We ran r2SCAN with the coupling to phonons on Ba1 Cu2 Ga1 (space group R$\bar{3}$m) and found that its Sommerfeld coefficient γ in r2SCAN is 6.34 mJ/(mol K²).
We ran r2SCANh on Al1 Cu1 Se4 Zn2 (space group I$\bar{4}$2m) and found that its static permittivity is 8.8.
We ran r2SCAN meta-GGA on a (112)-oriented surface of Ca$_{2}$Sn (dicalcium stannide) (space group Pnma) and found that its surface energy is 0.74 J/m².
When La2 Se4 Sr1 (space group I$\bar{4}$2d) is calculated with r2SCAN meta-GGA, the lattice thermal conductivity in its best direction at 300 K by the Boltzmann equation in r2SCAN is 1.45 W/(m K).
We ran r2SCANh on Na$_{2}$ZnSiO$_{4}$ (sodium zinc orthosilicate) (space group Pc) and found that its static permittivity is 5.7.
We ran r2SCAN+rVV10 on a (001)-oriented surface of In1 S4 Sn2 (space group C2/m) and found that its work function is 5.14 eV.
When In2 Sc3 Se6 (space group C2/m) is calculated with r2SCAN+rVV10, the spin polarisation of the current, negative for the minority spin is 0.00 %, the root-mean-square Fermi velocity is 3.97 10⁵ m/s, the lowest plasma frequency of any direction is 1.70 eV, the resistivity times mean free path is 43.0 10⁻¹⁶ Ω m², the resistivity times mean free path, along the best axis is 31.4 10⁻¹⁶ Ω m² and the resistivity times mean free path, along the worst axis is 65.0 10⁻¹⁶ Ω m².
When Bi$_{2}$NiMnO$_{6}$ (bismuth nickel manganese oxide) (space group C2/c) is calculated with r2SCAN+U, the computed least direct gap is 1.40 eV.